r2SCAN meta-GGA run on V6FeNi (space group No. 200) (remark: With all its spins parallel, the crystal lies 8.9 meV per spin above this order in r2SCAN, which is far more than in the model. So its spins don't follow the model, and none of these values can be relied on) finished: Curie–Weiss θ = 97 K